Calculated properties

DFT-PBEsol predicts that orthorhombic Ti₂NbN₄ (Cmmm) has a volumetric mass density of 5.43 g/cm^3, a ΔE vs. competing phases of 201 meV atom⁻¹ and a DOS at EF of 0.22 per eV per atom.
r2SCAN+rVV10 gives RbLiSc2O4 (P63/mmc) a shear modulus of 67 GPa and a Young modulus of 169 GPa.
r2SCAN+D4 predicts that the (0001) surface of TaNb8C3P5SBr (P3m1) has a surface energy γ of 0.26 J m-2.
DFT-r2SCAN gives orthorhombic WPt₂ (Cmcm) a ΔHf of -0.34 eV atom⁻¹.
DFT-r2SCAN predicts that the tetragonal LiBa₂YH₄O₂(101) surface (I4/mmm) has an ionization energy of 4.63 eV.
DFT-r2SCAN predicts that orthorhombic Rb₄Tl₂PbHg₈CdS₁₆ (F222) has a magnetic moment of 0.00 μB per atom.
r2SCAN+rVV10 predicts that the trigonal CuTe(0001) surface (P3m1) has a surface energy γ of 0.25 J m-2.
DFT-r2SCAN gives tetragonal Ti₂TcFe (P4/mmm) a maximum local moment m_max of 1.83 Bohr magnetons, a magnetisation μ0M of 0.14 T, an absolute value of the spin polarization at EF of 38 % and a magnetic energy difference ΔE = E_other − EFM (lowest-energy other order) of 48 meV per magnetic atom.